| crystal | space group | system | theory | remark | result | measured |
|---|---|---|---|---|---|---|
| C2H5N3S3 | Cc | - | HSE06+D3 | - | ρ 1.733 g/cm³; mean nearest-neighbour (NN) spacing 1.215 angstrom; lattice parameter a 11.48 angstrom; b lattice parameter 3.903 angstrom; c-axis lattice parameter 14.33 angstrom; ∠(a, c) of the conventional cell 93.27 degrees | - |
| ZnAl2S2TeSe | P1 | - | HSE | - | ρ 3.826 g/cm³; mean nearest-neighbour (NN) spacing 2.348 angstrom; lattice parameter a 5.564 angstrom; b lattice parameter 5.599 angstrom; c-axis lattice parameter 6.556 angstrom; ⟨dNN⟩ (Al site, 4-fold coordination) 2.385 angstrom | - |
| TaMo15 | Pm-3m | - | r²SCAN | - | ρ 10.68 g/cm³; mean nearest-neighbour (NN) spacing 2.727 angstrom; lattice parameter a 6.317 angstrom; ⟨dNN⟩ (Ta site, 8-fold coordination) 2.751 angstrom | - |
| Li2UF8 | I4/mmm | - | HSE | - | ρ 4.846 g/cm³; mean nearest-neighbour (NN) spacing 2.129 angstrom; lattice parameter a 5.230 angstrom; c-axis lattice parameter 10.12 angstrom; ⟨dNN⟩ (Li site, 8-fold coordination) 2.262 angstrom | - |
| Sn2VSSe5 | P3m1 | - | r²SCAN+D3(BJ) | - | ρ 5.525 g/cm³; mean nearest-neighbour (NN) spacing 2.615 angstrom; lattice parameter a 3.719 angstrom; c-axis lattice parameter 17.95 angstrom; ⟨dNN⟩ (Sn site, 6-fold coordination) 2.684 angstrom | - |
| K2CaH4 | I4/mmm | - | HSE | - | ρ 1.472 g/cm³; mean nearest-neighbour (NN) spacing 2.365 angstrom; lattice parameter a 4.415 angstrom; c-axis lattice parameter 14.16 angstrom; ⟨dNN⟩ (H site, 2-fold coordination) 2.345 angstrom | - |
| C2H2N2Se | Pnma | - | r²SCAN+D3(BJ) | - | ρ 2.083 g/cm³; mean nearest-neighbour (NN) spacing 1.213 angstrom; lattice parameter a 10.05 angstrom; b lattice parameter 6.470 angstrom; c-axis lattice parameter 6.524 angstrom; mean first-shell distance at the Se site 1.810 angstrom | - |
| K2TcF6 | P-3m1 | - | r²SCAN | - | ρ 3.687 g/cm³; mean nearest-neighbour (NN) spacing 2.121 angstrom; lattice parameter a 5.755 angstrom; c-axis lattice parameter 4.555 angstrom; ⟨dNN⟩ (K site, 12-fold coordination) 2.865 angstrom | a = 5.807, c = 4.645 Å (K2GeF6 type) |
| Fe2Al3 | P-3m1 | - | GGA-PBEsol | not the ground state | ρ 4.543 g/cm³; mean nearest-neighbour (NN) spacing 2.385 angstrom; lattice parameter a 4.081 angstrom; c-axis lattice parameter 4.882 angstrom; mean first-shell distance at the Al site 2.648 angstrom | - |
| Sn2C3Si3 | Amm2 | - | r²SCAN | - | ρ 4.877 g/cm³; mean nearest-neighbour (NN) spacing 1.920 angstrom; lattice parameter a 2.831 angstrom; b lattice parameter 7.423 angstrom; c-axis lattice parameter 11.59 angstrom; ⟨dNN⟩ (C site, 4-fold coordination) 1.897 angstrom | - |
| RuCoNi2Al6 | P3m1 | - | r²SCAN | - | ρ 5.219 g/cm³; mean nearest-neighbour (NN) spacing 2.425 angstrom; lattice parameter a 4.034 angstrom; c-axis lattice parameter 9.917 angstrom; ⟨dNN⟩ (Ni site, 11-fold coordination) 2.560 angstrom | - |
| CaCuAuSn2 | P-1 | - | r²SCAN | - | ρ 7.839 g/cm³; mean nearest-neighbour (NN) spacing 2.733 angstrom; lattice parameter a 4.941 angstrom; b lattice parameter 8.788 angstrom; c-axis lattice parameter 10.57 angstrom | - |
| Pd3Pb4 | R-3m | - | r²SCAN | - | ρ 11.54 g/cm³; mean nearest-neighbour (NN) spacing 2.809 angstrom; lattice parameter a 4.433 angstrom; c-axis lattice parameter 29.14 angstrom; mean first-shell distance at the Pb site 2.965 angstrom | - |
| K3AgH4 | Imm2 | - | r²SCAN | - | ρ 2.446 g/cm³; mean nearest-neighbour (NN) spacing 2.081 angstrom; lattice parameter a 5.985 angstrom; b lattice parameter 8.432 angstrom; c-axis lattice parameter 6.166 angstrom; mean first-shell distance at the K site 2.893 angstrom | - |
| Pt4Co4Ga | I4/mmm | - | r²SCAN | - | ρ 14.98 g/cm³; mean nearest-neighbour (NN) spacing 2.552 angstrom; lattice parameter a 7.932 angstrom; c-axis lattice parameter 3.827 angstrom; ⟨dNN⟩ (Co site, 12-fold coordination) 2.648 angstrom | - |
| Fe4S5 | Cmcm | - | GGA-PBEsol | - | ρ 5.468 g/cm³; mean nearest-neighbour (NN) spacing 2.231 angstrom; lattice parameter a 3.011 angstrom; b lattice parameter 10.97 angstrom; c-axis lattice parameter 14.11 angstrom; mean first-shell distance at the S site 2.280 angstrom | - |
| CrCo2Ge | Fm-3m | -4.5% biaxial strain in the (110) plane | GGA-PBEsol | - | ρ 9.417 g/cm³; mean nearest-neighbour (NN) spacing 2.339 angstrom; minimum distance from Co to its nearest neighbors 2.337 angstrom; first-shell Co bond distance (max.) 2.475 angstrom; strain perpendicular to the (110) plane 3.534 % | - |
| RaSrCaFeS6 | F-43m | spins alternating (001) planes | GGA-PBEsol | - | ρ 4.399 g/cm³; mean nearest-neighbour (NN) spacing 2.509 angstrom | - |
| RbKCsP | P63mc | - | HSE | - | ρ 2.872 g/cm³; mean nearest-neighbour (NN) spacing 3.353 angstrom; lattice parameter a 6.152 angstrom; c-axis lattice parameter 10.18 angstrom; ⟨dNN⟩ (Cs site, 3-fold coordination) 3.561 angstrom | - |
| CsVCl6 | F-43m | - | HSE | - | ρ 2.317 g/cm³; mean nearest-neighbour (NN) spacing 2.432 angstrom; lattice parameter a 10.44 angstrom; minimum nearest-neighbour distance for V 2.249 angstrom | - |
| SrVF6 | Fm-3m | - | r²SCAN | - | ρ 2.715 g/cm³; mean nearest-neighbour (NN) spacing 1.918 angstrom; lattice parameter a 8.517 angstrom; ⟨dNN⟩ (V site, 6-fold coordination) 1.848 angstrom | - |
| MoCoGe | P63/mmc | at 6 GPa | r²SCAN | - | ρ 9.801 g/cm³; mean nearest-neighbour (NN) spacing 2.460 angstrom; minimum nearest-neighbour distance for Mo 2.636 angstrom | - |
| PtPd15 | P-6m2 | - | r²SCAN | - | ρ 12.39 g/cm³; mean nearest-neighbour (NN) spacing 2.739 angstrom; lattice parameter a 5.486 angstrom; c-axis lattice parameter 9.211 angstrom; ⟨dNN⟩ (Pd site, 12-fold coordination) 2.769 angstrom | - |
| TcPdO4 | P21/c | - | r²SCAN | - | ρ 6.811 g/cm³; mean nearest-neighbour (NN) spacing 1.919 angstrom; lattice parameter a 5.565 angstrom; b lattice parameter 4.545 angstrom; c-axis lattice parameter 5.605 angstrom; ∠(a, c) of the conventional cell 112.6 degrees | - |
| TaNb2Co8Al | R3m | spins alternating (11-20) planes | GGA-PBEsol | - | ρ 10.00 g/cm³; mean nearest-neighbour (NN) spacing 2.440 angstrom | - |
| Na2O | Pnma | - | GGA-PBEsol | - | ρ 2.601 g/cm³; mean nearest-neighbour (NN) spacing 2.345 angstrom; lattice parameter a 6.057 angstrom; b lattice parameter 3.701 angstrom; c-axis lattice parameter 7.060 angstrom; mean first-shell distance at the Na site 2.390 angstrom | Na2O (Fm-3m): density = 2.395 g/cm³ |
| Ag2Al2STe3 | P1 | P1 order with 42% unlike pairs | HSE | - | ρ 5.037 g/cm³; mean nearest-neighbour (NN) spacing 2.520 angstrom; lattice parameter a 7.286 angstrom; b lattice parameter 7.294 angstrom; c-axis lattice parameter 8.820 angstrom | - |
| TbMnSb2 | P4/nmm | - | GGA-PBEsol | - | ρ 8.501 g/cm³; mean nearest-neighbour (NN) spacing 2.869 angstrom; lattice parameter a 4.245 angstrom; c-axis lattice parameter 9.917 angstrom; ⟨dNN⟩ (Tb site, 12-fold coordination) 3.226 angstrom | - |
| InMnOSe | P4/nmm | - | r²SCAN | - | ρ 5.211 g/cm³; mean nearest-neighbour (NN) spacing 2.375 angstrom; lattice parameter a 4.054 angstrom; c-axis lattice parameter 10.27 angstrom; ⟨dNN⟩ (In site, 8-fold coordination) 2.936 angstrom | - |
| Zr4Ni5Pt3Sn4 | P-43m | - | r²SCAN | - | ρ 10.76 g/cm³; mean nearest-neighbour (NN) spacing 2.748 angstrom; lattice parameter a 6.424 angstrom; ⟨dNN⟩ (Pt site, 8-fold coordination) 2.801 angstrom | - |
| Sc4TiMnCu6 | P-3m1 | - | r²SCAN | - | ρ 5.800 g/cm³; mean nearest-neighbour (NN) spacing 2.657 angstrom; lattice parameter a 5.154 angstrom; c-axis lattice parameter 8.261 angstrom; ⟨dNN⟩ (Cu site, 12-fold coordination) 2.784 angstrom | - |
| Cu5SnGe | P4/mmm | - | r²SCAN | - | ρ 8.404 g/cm³; mean nearest-neighbour (NN) spacing 2.493 angstrom; lattice parameter a 4.037 angstrom; c-axis lattice parameter 6.172 angstrom; ⟨dNN⟩ (Ge site, 8-fold coordination) 2.421 angstrom | - |